With PET-OMat-S (machine-learned potential), we obtain for Cu7Ni [Fm-3m] (-0.8% biaxial strain in the (001) plane) a mean atomic volume of 11.6 Å3/atom. Calculations on O6Si2Ti [#21] (-1.5% (100) biaxial strain) with RPBE+U yield a theoretical direct band gap of 4.753 eV. With PBE+D3(BJ), we obtain for HfTe2 [#164] ([0001] axis strained uniaxially by +1.2%) a lowest optical phonon frequency at Γ (imaginary shown as negative) of 101.8 1/cm. Calculations on a 2D slab of GeSb2SeTe3 (+2% equibiaxial in-plane strain) with HSE06@PBE (remark: doubtful) yield an IP of 4.94 eV. With DFT-PBEsol, we obtain for N6Nb3Ta2Zr [#8] ([001] axis strained uniaxially by -1.5%) an electronic density of states near the Fermi level (within about 0.4 eV) of 0.272 states/eV per atom, an E_strain of 3.857 meV per atom and a uniaxial stress (+ tensile, − compressive) of -7.873 GPa. With DFT-r2SCAN, we obtain for ordered Zr0.75Ti0.25Zn2 [#160] ([0001] axis strained uniaxially by +2.25%) an a-axis length of 5.117 Å, a c lattice constant of 25.80 Å, a ρ of 7.192 g/cm³, a nearest-neighbor distance averaged over all atoms of 2.711 Å, a shortest Zr–neighbor distance in the first coordination shell of 2.994 Å and a maximum distance from Zr to its first-shell neighbors of 3.263 Å. With LDA+U, we obtain for a 2D slab of Cl3V (remark: not the ground state) a vacuum work function of 6.39 eV. With PBE+D3(BJ), we obtain for SSeSi [#156] (shear strain of +2.25% between the [1-100] and [0001] directions) a theoretical band gap of 0.60 eV.